Computed values

HISS run on C4CoRuSc2 [P-4m2] finished: calculated electronic band gap = 0.0 eV
r²SCAN run on Co3CuNb2 [R-3m] finished: lattice constant a = 4.794 angstrom, c-axis lattice parameter = 11.46 angstrom
r²SCAN+D3(BJ)-ATM run on AlCaCu2(10-10) surface [P63/mmc], slab thickness = 7.3 Å finished: surface energy σ = 1.6 J/m^2
LDA run on In5GaP4Sb2 [P3m1], neutral Sb-on-In antisite (site 3 of 5), 36-atom cell, from the pure elements (remark: doubtful: it includes the strain energy of another functional's geometry) finished: E_f = 1.4 eV
HSE12+SOC run on SbSeCl [R-3m], sheet, 3 layers finished: calculated lowest direct bandgap = 1.616 eV, hole effective mass (harmonic mean over directions) = 2.946 m_e
PET-OMAD-S (machine-learned potential) run on AgAl4 [I4/mmm], lithium dopant on a silver site, site fraction 1/5 finished: ΔE_sub = -0.4 eV
MS-PBEl run on PdRh2S4 [I41/amd], neutral S-on-Rh antisite, 28-atom cell, from the pure elements (remark: doubtful: it includes the strain energy of another functional's geometry) finished: E_f = 2.7 eV
OFR2 run on C2PbSn5 [Pmm2] finished: electronic density of states near the Fermi level (within about 0.4 eV) = 0.374 states/eV per atom